Computed values

| Crystal | Symmetry | Case | Theory | Remark | Result |
|---|---|---|---|---|---|
| the reaction Si2H6* → SiH3SiH2* + H* on Mo(110) precovered with 3.6 Br per nm² | - | 1.12 nm² cell | rev-vdW-DF2 | this method missed its lab check on clean surfaces' barriers; a reactant or product has no intact minimum; further bonds break past the saddle | transition-state energy referenced to the vapor-phase reactant -3.78 eV |
| zirconium nitride | Fm-3m | free-standing 0.46 nm thick (100) film, [011] transport, 2 ML slab, 300 K | DFT-r2SCAN | not checked against measurements | width-normalised ballistic conductance for a chemical potential shift of -0.2 eV 6.86 G₀/nm; width-normalised ballistic conductance for a chemical potential shift of -0.1 eV 7.49 G₀/nm; width-normalised ballistic conductance for a chemical potential shift of +0.1 eV 8.09 G₀/nm; width-normalised ballistic conductance for a chemical potential shift of +0.2 eV 8.46 G₀/nm |
| non-crystalline In–Ga–Zn oxide with [In]:[Ga]:[Zn] = 2:3:1 | - | O atom (bonded to 2 In and 1 Ga; 3.78 Å from the defect) at interstitial H (charge -1; as a hydroxyl; nearest metals Ga at 2.5 Å, Ga at 2.7 Å, In at 2.8 Å, In at 3.0 Å and Ga at 3.2 Å) | LAK on r2SCAN geometries | such values missed their lab check; a learned potential made the glass; it may ionize in a larger cell; metals trap two of the electrons, and in HSE06 such forms are almost never as stable as charge +1 | ¹⁷O quadrupole coupling constant (C_Q) 5.02 MHz |
| perovskite SrTiO3 with 1 La for Sr and 1 Al for Ti in 4 formula units | - | lowest arrangement found, (001) film clamped to the lattice of SrMoO3, space group P1, pseudocubic axes a ≤ b | DFT (LDA) | the same calculation in PBEsol on the r2SCAN+rVV10 structure missed its lab check; for one orientation of the dopants | optical dielectric constant ε_opt (E ∥ a) 5.59; bb component of the electronic dielectric tensor 5.66; optical permittivity ε_∞ along c 5.70 |